Computed values

We ran r2SCAN+rVV10 on a Pca2_1-phase Hf0.5Zr0.5O2(001) slab between two NbN(001) contacts held at the same potential (ordered alloy, 8 cation layers thick, NbN (NaCl structure) strained to the film's in-plane lattice, single-domain state, abrupt interfaces, polarization zero at cubic fluorite) (remark: this method missed its lab check; the electrode is strained by up to 6.6%; includes any change in the interface's bonding) and found that its ΔΦB for electrons (P away from electrode − P toward electrode) is 0.81 eV, its thick-film-scaled ΔΦB for electrons (P away from electrode − P toward electrode) is 1.09 eV and its effective screening length of the metal–ferroelectric interface is 0.088 Å.
We ran TASK on r2SCAN+rVV10 geometries on an MFM capacitor at 0 V (ferroelectric: tetragonal P4mm BaTiO3 (001), both electrodes: Pt (001)) (thickness 17 cation planes, terminated by BaO, in-plane biaxial strain -1%, face-centered cubic platinum strained to match the ferroelectric, abrupt junctions, single-domain state) (remark: the same calculation in r2SCAN+rVV10 missed its lab check; includes any change in the interface's bonding) and found that its ΔΦB for electrons (P away from electrode − P toward electrode) is -0.50 eV.
We ran RPBE on r2SCAN+rVV10 geometries on a tetragonal BaTiO3(001) film (space group P4mm) between two short-circuited IrO2-terminated SrIrO3(001) electrodes (17 cation planes with BaO outermost, SrIrO3 (Pm-3m perovskite) strained to the film's in-plane cell, sharp-interface monodomain model) (remark: the same calculation in r2SCAN+rVV10 missed its lab check; a band edge is near the Fermi level in r2SCAN+rVV10, so carriers may spill into the film; includes any change in the interface's bonding) and found that its ΔΦB for electrons (P away from electrode − P toward electrode) is 0.72 eV.
We ran LDA on r2SCAN+rVV10 geometries on a shorted FeCAP made of (001)-oriented Pca21 Hf0.5Zr0.5O2 and Pd(111) electrodes (8 cation layers, ordered cation arrangement, fcc palladium pseudomorphic to the film, single ferroelectric domain, abrupt junctions, P relative to centrosymmetric cubic fluorite) (remark: the same calculation in r2SCAN+rVV10 missed its lab check; the electrode is strained by up to 5.4%; includes any change in the interface's bonding) and found that its ΔΦB for electrons (P away from electrode − P toward electrode) is -0.29 eV.
When (0001)-oriented wurtzite Al0.75Sc0.25N between shorted (110)-oriented tungsten electrodes (monodomain layer 8 cation planes thick, lower-fraction cation ordered into zigzag chains, abrupt junctions, bcc W strained to be commensurate with the layer) is calculated with TASK on r2SCAN+rVV10 geometries (remark: the same calculation in r2SCAN+rVV10 missed its lab check; the electrode is strained by up to 6.7%; includes any change in the interface's bonding), the ΔΦB for electrons (P away from electrode − P toward electrode) is -0.96 eV.
We ran r2SCAN+rVV10 on a shorted capacitor of polar (Pca21) HfO2 (001) between Mo-ended MoN(0001) electrodes (8 cation planes thick, NiAs-type MoN strained to fit the film, abrupt single-domain model, polarization counted from cubic fluorite) (remark: this method missed its lab check; the electrode is strained by up to 5.7%; includes any change in the interface's bonding) and found that its ΔΦB for electrons (P away from electrode − P toward electrode) is -0.43 eV, its thick-film-scaled ΔΦB for electrons (P away from electrode − P toward electrode) is -0.39 eV and its effective screening length of the metal–ferroelectric interface is -0.031 Å.
We ran LDA on r2SCAN+rVV10 geometries on wurtzite GaN(0001) sandwiched between short-circuited Zr-terminated ZrB2(0001) electrodes (ferroelectric: 8 cation layers, single domain, electrodes: AlB2-type ZrB2 strained to the ferroelectric, interfaces: abrupt) (remark: the same calculation in r2SCAN+rVV10 missed its lab check; carriers spilled into the film in r2SCAN+rVV10, so barriers and fields reflect a pinned band edge, not the interface; includes any change in the interface's bonding) and found that its ΔΦB for electrons (P away from electrode − P toward electrode) is -1.39 eV.
We ran PBEsol with a finer k-mesh on r2SCAN+rVV10 geometries on the short-circuited Ru/wz-AlN/Ru heterostructure with all layers (0001)-oriented (12 cation planes thick, hcp Ru strained to fit the film, abrupt single-domain model) (remark: the same calculation in r2SCAN+rVV10 missed its lab check; sensitive to the k-mesh; includes any change in the interface's bonding) and found that its ΔΦB for electrons (P away from electrode − P toward electrode) is -0.13 eV.